Computed values

When an individual Pd atom on the (100) surface of Mo is calculated with RPBE (remark: the same calculation in r2SCAN+rVV10 missed its lab check on barriers; probably depends on the cell's size), the adatom–substrate atom exchange barrier is 1.021 eV.

When a single Co adatom on Al(111) with 0.25 ML Cu substituted into the top layer is calculated with RPBE (remark: not checked against measurements; the adatom is metastable, as it's lower once it enters or rearranges the surface; functionals disagree on its spin; the added element's arrangement is assumed), the adatom–substrate atom exchange barrier is 0.267 eV.